According to DFT-r2SCAN, CaPd6Sb4 [No. 187] has an interband ε2 (3 eV) of 10 and an interband ε2 (5 eV) of 7.3.

According to r2SCAN+rVV10, tin thiohypodiphosphate [No. 148] has an electrons per atom (filled shells, Sn 5s) of 1.9, a band centre from the valence band top (filled shells, Sn 5s) of -5.42 eV, an electrons per atom (filled shells, Sn 5p) of 1.5, an electrons per atom (filled shells, P 3p) of 2.9, an electrons per atom (filled shells, S 3p) of 4.5 and a band centre from the valence band top (filled shells, S 3p) of -3.11 eV.

According to r2SCAN+rVV10, Ra2NiSb2 [No. 12] has a reflectance (450 nm) of 31 %, a reflectance (550 nm) of 34 %, a reflectance (633 nm) of 39 % and a reflectance (650 nm) of 40 %.

At the DFT-r2SCAN level, RbHClF [No. 46] shows a mean electron mass of 0.48 m_e.

At the r2SCAN+U level, Cu2FeF6 [No. 14] shows an electron mass (along b) of 19 m_e and an electron mass (at 22° from the normal to the bc plane) of 36 m_e.

According to r2SCAN+rVV10, Sr6Sb2AsSe [No. 14] has a states at the Fermi level of 0.20 per eV per atom.

At the r2SCAN+U level, Eu2Cu(SO4)2(TeO3)2 [No. 2] shows a net moment of 0.62 μB/atom.

According to DFT-r2SCAN, La3Au2N [No. 15] has an interband ε2 (0.5 eV) of 53, an interband ε2 (0.75 eV) of 39, an interband ε2 (1 eV) of 30, an interband ε2 (1.25 eV) of 22, an interband ε2 (1.5 eV) of 13 and an interband ε2 (2 eV) of 8.4.